Calculated properties

| compound | symmetry | functional | result |
|---|---|---|---|
| SrLi2AsH | #63 | r2SCAN meta-GGA | electron effective mass along a 0.62 m_e; electron effective mass along the c axis 0.67 m_e; effective electron mass in the b direction 1.6 m_e |
| Na3Y2B3O9 | #38 | r2SCAN meta-GGA | electron effective mass along the c axis 0.52 m_e; electron effective mass along a 0.53 m_e; effective electron mass in the b direction 0.66 m_e |
| NaGaAs | C2/m | r2SCAN meta-GGA | effective electron mass in the b direction 0.11 m_e; effective electron mass at 17° to the a direction 0.13 m_e; effective electron mass at 17° to the ab-plane normal 0.25 m_e |
| KFeZrSe3 | P21/m | r²SCAN+rVV10 | effective electron mass in the b direction 0.34 m_e; electron effective mass along a 2.2 m_e; conduction-band effective mass normal to the (001) plane 28 m_e |
| Eu(OH)I | C2/m | r2SCAN meta-GGA | me* at 14° from [101] 0.31 m_e; effective electron mass in the b direction 0.32 m_e; me* at 14° from [10−1] 0.34 m_e |
| KSr2NpCl8 | Pmmm | r²SCAN+rVV10 | electron effective mass along a 9.1 m_e |
| wurtz-stannite HgCu2SiS4 | - | r2SCAN meta-GGA | electron effective mass along a 0.19 m_e; electron effective mass along the c axis 0.21 m_e; effective electron mass in the b direction 0.34 m_e |
| Re2MgSr4O12 | #166 | r2SCAN meta-GGA | in-plane electron effective mass m*ab 1.4 m_e; electron effective mass along the c axis 3.5 m_e |
| LaRbSe2 | #166 | r²SCAN+rVV10 | in-plane electron effective mass m*ab 0.63 m_e; electron effective mass along the c axis 0.69 m_e |
| TlScSeS | R3m | r²SCAN+rVV10 | in-plane electron effective mass m*ab 0.54 m_e; electron effective mass along the c axis 0.46 m_e |
| Fe3Cl8 | #12 | r²SCAN+U+rVV10 | me* at 19° from [101] 28 m_e; effective electron mass in the b direction 48 m_e |
| IrGaAcO6 | #149 | r2SCAN meta-GGA | in-plane electron effective mass m*ab 1.6 m_e; electron effective mass along the c axis 1.5 m_e |
| InGa2Br8 | C2/m | r²SCAN+rVV10 | effective mass of electrons at an angle of 7° to the normal of the (100) plane 1.9 m_e; effective electron mass in the b direction 10 m_e; electron m* at 7° relative to the c axis 13 m_e |
| C7H15NO5 | P21 | r²SCAN+rVV10 | electron effective mass along a 1.6 m_e; effective electron mass in the b direction 5.4 m_e |
| SnZnTl2Br6 | #148 | r²SCAN+rVV10 | in-plane electron effective mass m*ab 0.36 m_e; electron effective mass along the c axis 0.39 m_e |
| Pb2Rb2Ge2O7 | #164 | r2SCAN meta-GGA | in-plane electron effective mass m*ab 0.49 m_e; electron effective mass along the c axis 1.3 m_e |
| C12H8F12I2N2 | #2 | r²SCAN+rVV10 | me* at 5° from [1−1−1] 4.8 m_e; effective electron mass at 12° to the a direction 9.2 m_e |
| NpO2Br | #11 | r²SCAN+rVV10 | effective electron mass in the b direction 2.7 m_e; electron effective mass along a 2.8 m_e |
| C11H14Cl2O | P21 | r²SCAN+rVV10 | effective electron mass in the b direction 3.7 m_e; effective mass of electrons at an angle of 4° to the normal of the (100) plane 49 m_e |
| VMn2O4 | #1 | r²SCAN+U | me* at 8° from [1−10] 13 m_e; me* at 8° from [110] 26 m_e |
| C4H10N2O | P21/c | r²SCAN+rVV10 | effective electron mass in the b direction 3.9 m_e; electron effective mass along a 4.8 m_e; conduction-band effective mass normal to the (001) plane 10 m_e |
| La2RbBr7 | #65 | r²SCAN+rVV10 | electron effective mass along the c axis 28 m_e |
| hexagonal LaCl3 | - | r²SCAN+rVV10 | in-plane electron effective mass m*ab 38 m_e; electron effective mass along the c axis 37 m_e |
| Ga2RaSb2O7 | #155 | r2SCAN meta-GGA | in-plane electron effective mass m*ab 0.68 m_e; electron effective mass along the c axis 34 m_e |